DFT results

PBEsol gives monoclinic BaSr3Zn2 (110) (C2/m, #12) (8.6 Å slab) a density of states within about 0.2 eV of the Fermi energy of 1.236 states/eV per atom.
HSE06 predicts that tetragonal NiCu2Al (100) (I-4m2, #119) (3.6 Å slab) has a density of states within about 0.2 eV of the Fermi energy of 0.396 states/eV per atom.
BEEF-vdW predicts that orthorhombic TaWN2 (110) (Cmc21, #36) (8.1 Å slab) has a density of states within about 0.2 eV of the Fermi energy of 0.424 states/eV per atom.
r²SCAN+SOC gives tetragonal LaSc5Al4 (110) (P4/mmm, #123) (9.5 Å slab) a density of states within about 0.2 eV of the Fermi energy of 0.809 states/eV per atom.
PBEsol predicts that monoclinic Hf6C3N2O (100) (C2/m, #12) (13.7 Å slab) has a density of states within about 0.2 eV of the Fermi energy of 0.234 states/eV per atom.
vdW-DF3-opt1 predicts that the (311) surface of NbRh3 (Pm-3m) (7.0 Å film) has a density of states within about 0.2 eV of the Fermi energy of 1.079 states/eV per atom.
BLYP gives tetragonal Ta2Ru3IrAl2 (110) (P4mm, #99) (10.8 Å slab) a density of states within about 0.2 eV of the Fermi energy of 0.359 states/eV per atom.
TASK gives orthorhombic AuSn (110) (Pnma, #62) (9.9 Å slab) (remark: doubtful) a density of states within about 0.2 eV of the Fermi energy of 0.333 states/eV per atom.